Simulation summary

At the r2SCAN+rVV10 level, orthorhombic PdSe2(001) with a cubic GeTe(100) overlayer shows a work of separation of 0.526 J/m², a shortest distance across of 2.96 Å and an interface dipole of -0.533 eV. According to HSE06 with r2SCAN's spin-orbit shift, a vertical CdPSe3/Bi2Te3 heterostructure of monolayers has a calculated upper sheet's gap of 2.37 eV. According to DFT-r2SCAN, a (111)-oriented surface of CaCuGe2 in Cmcm, orthorhombic has a surface energy of 0.84 J/m². According to r2SCAN+rVV10 with HSE06 band edges, Fm-3m Pb(100) on I41/a ZrGeO4(001) (remark: this method failed a lab check: a barrier's change between two metals on one substrate) has an electron barrier of 0.709 eV and a hole barrier of 5.11 eV. According to HSE06 with spin–orbit coupling, the InGaAs (12.5% In)–InGaP (31.25% In) heterointerface (substrate: GaAs(001)) has an electron barrier from the first layer into the second of 0.412 eV, a hole barrier from the first layer into the second of 0.459 eV, a calculated first layer's gap of 1.09 eV and a calculated second layer's gap of 1.96 eV. At the r2SCAN+rVV10 level, cubic KCl(100) with a monoclinic TaSb2(20-1) overlayer (remark: this method failed a lab check: work of separation) shows a work of separation of 0.229 J/m². According to r2SCAN+rVV10, Fm-3m Pt(100) on F-43m GaN(100), fit 2 (remark: this method failed a lab check: work of separation) has a work of separation of 4.47 J/m². At the HSE06 with spin–orbit coupling level, the InAlAs (56.25% In)–In0.8125Ga0.1875As0.4375Sb0.5625 heterointerface (substrate: InAs(110)) shows an electron barrier from the first layer into the second of 0.0682 eV, a hole barrier from the first layer into the second of -0.690 eV and a calculated first layer's gap of 0.762 eV. At the r2SCAN+rVV10 level, cubic BAs(110) with an orthorhombic BeSiN2(010) overlayer shows a work of separation of 1.57 J/m², a shortest distance across of 1.56 Å and an interface dipole of -0.601 eV. According to HSE06 with spin–orbit coupling, Al0.1875Ga0.8125As0.1875P0.8125/GaAs0.75P0.25 on AlP(110) has an electron barrier from the first layer into the second of -0.0520 eV, a hole barrier from the first layer into the second of -0.549 eV, a calculated first layer's gap of 2.10 eV and a calculated second layer's gap of 1.50 eV. According to r2SCAN+rVV10, P63/mmc Ti3Al(0001) on P63/mmc Li3P(0001) has a shortest distance across of 2.47 Å and an interface dipole of 2.61 eV. According to DFT-r2SCAN, Zr2CuAl5 in Pbam has a bulk modulus of 116 GPa. At the r2SCAN+rVV10 level, hexagonal ZnO(10-10) with a trigonal CaSb2O6(10-11) overlayer shows a work of separation of 1.24 J/m², a shortest distance across of 1.97 Å and an interface dipole of 0.473 eV. At the r2SCAN+rVV10 with HSE06 band edges level, Tl(0001) on BaO(001) (rock salt structure) shows an electron barrier of 1.42 eV. According to DFT-r2SCAN, a-SiO2/(Ho,Ti)O_x/a-HfO2 (Ho:Ti = 75:25 in the interlayer) (remark: a learned potential made the glass) has a threshold shift of -0.199 V, an added thickness of 2.44 Å and an energy per cation from its crystalline oxide of -0.043 eV. At the r2SCAN+rVV10 level, Im-3m Li(100) on P4/mbm Nb3B2(111) shows a work of separation of 2.33 J/m², a shortest distance across of 2.31 Å and a contact potential of -1.79 eV. At the r2SCAN+rVV10 with HSE06 band edges level, a vertical LaOCl/MoTeS heterostructure of monolayers shows an electron barrier from the lower sheet into the upper of 2.59 eV. According to r2SCAN+rVV10, P-3m1 Ti2O(0001) on Pmmn Cu3Al(100) has a work of separation of 3.94 J/m², a shortest distance across of 2.50 Å and a contact potential of -0.247 eV. According to r2SCAN+rVV10 with HSE06 band edges, the trigonal BaMg2As2(0001)/rhombohedral BaTiO3(11-20) interface has a valence offset (film less substrate) of 3.24 eV and a conduction offset (film less substrate) of 1.15 eV. According to r2SCAN+rVV10, fcc Cu(100) with an orthorhombic MoGe2(001) overlayer, lattice match 3 has a work of separation of 2.87 J/m², a shortest distance across of 2.33 Å and a contact potential of -0.376 eV. At the r2SCAN+rVV10 with HSE06 band edges level, the cubic PbSe(100)/rhombohedral KNdS2(10-14) interface (remark: 4f levels left out) shows a valence offset (film less substrate) of 1.80 eV and a conduction offset (film less substrate) of -0.965 eV. According to r2SCAN+rVV10, cubic Rb2O(111) with a rhombohedral Ba3Nb2O8(0001) overlayer, lattice match 2 has a work of separation of 0.704 J/m², a shortest distance across of 2.48 Å and an interface dipole of 0.606 eV. At the r2SCAN+rVV10 level, BL CoNiS4 (remark: this method failed a lab check: work of separation) shows a work of separation of 0.934 J/m². According to r2SCAN+rVV10, spinel ZnCr2O4(100) with a hexagonal NbN(10-10) overlayer has a shortest distance across of 1.88 Å and an interface dipole of 0.375 eV. According to r2SCAN+rVV10 with HSE06 band edges, the hexagonal WN(10-10)/orthorhombic Sc2Te3(001) interface (remark: this method failed a lab check: a barrier's change between two metals on one substrate) has an electron barrier of 0.777 eV and a hole barrier of -0.448 eV. At the r2SCAN+rVV10 with HSE06 band edges level, P63/mmc Zr2N2S(0001) on I41/amd NbBO4(100) shows a valence offset (film less substrate) of 2.36 eV and a conduction offset (film less substrate) of -0.512 eV. At the r2SCAN+rVV10 with HSE06 band edges level, I-42d CuInSe2(103) on I-42d AgInSe2(101) shows a valence offset (film less substrate) of 0.413 eV and a conduction offset (film less substrate) of 0.272 eV. At the r2SCAN+rVV10 level, rhombohedral RbSmSe2(10-14) with a B3 AlSb(110) overlayer shows a work of separation of 0.522 J/m², a shortest distance across of 2.45 Å and an interface dipole of 1.30 eV. According to DFT-r2SCAN, MgCN2 in R-3m, rhombohedral has a volume of 10.9 Å³ per atom. According to r2SCAN+rVV10, monoclinic TaAs2(20-1) with a face-centered cubic Al(100) overlayer has a work of separation of 1.92 J/m², a shortest distance across of 2.42 Å and a contact potential of -0.886 eV. At the r2SCAN+rVV10 level, monoclinic TaTe2(20-1) with a hexagonal Dy(0001) overlayer shows a work of separation of 2.48 J/m², a shortest distance across of 3.01 Å and a contact potential of -1.69 eV. According to r2SCAN+rVV10 with HSE06 band edges, the B2 PrCd(100)/tetragonal K2MgH4(001) interface, lattice match 2 (remark: this method failed a lab check: a barrier's change between two metals on one substrate; 4f levels left out) has an electron barrier of 1.09 eV and a hole barrier of 3.51 eV.